According to r2SCAN-L, N in P-1 (at 1 GPa) has an electron effective mass of 1.21 mₑ. According to DFT (r2SCAN), Ra2SH2 in I4/mmm has an electron effective mass of 0.38 mₑ. At the r2SCAN+D3(BJ) level, dry ice (CO2) (2 GPa) shows an electron effective mass of 0.73 mₑ. At the DFT-PBEsol level, LiCuIn2Se2S2 in C2 shows an electron effective mass of 0.11 mₑ. According to r2SCAN+D3(BJ), PF3 in P63 (at 1 GPa) (remark: doubtful) has an electron effective mass of 1.92 mₑ. At the hybrid DFT (HSE06) level, KNaTlPO4 in I-4 shows an electron effective mass of 0.80 mₑ. According to WC, AgInGeSe4 in I-4 has an electron effective mass of 0.08 mₑ. According to rVV10, C18H14N2S4 in P21/c (+0.5% biaxial strain in the (100) plane) (remark: doubtful) has an electron effective mass of 2.90 mₑ. According to DFT (r2SCAN), RbHg2ScTe4 (rubidium mercury scandium telluride) in I222 (sheared by +1.5% between the [010] and [100] axes) has an electron effective mass of 0.59 mₑ. According to GLLB-SC, alpha-SnSe in Pnma (+3.38% shear strain between [010] and [001]) has an electron effective mass of 0.22 mₑ. According to DFT-PBEsol, CsNa2VSe4 (cesium sodium vanadium selenide) in I-42m has an electron effective mass of 0.90 mₑ. According to hybrid DFT (HSE06), Sr6TeS4Se in C2/m (0.5 GPa) (remark: doubtful) has an electron effective mass of 0.39 mₑ.